Simulation summary

zinc-blende InAs (space group F-43m), Pb on In's site, charge +1
functional: PBEsol
remark: the host's gap nearly or wholly closes in this functional
force constant k of the Pb–As stretch (4 nearest As atoms): 5.0 eV/Å²